{"formula": "Ge₄Si₅C₃", "sg": "P3m1, trigonal", "case": "+1.6% biaxial strain parallel to (0001)", "xc": "LAK", "density of states within about 0.4 eV of the Fermi level [states/eV per atom]": 0.064}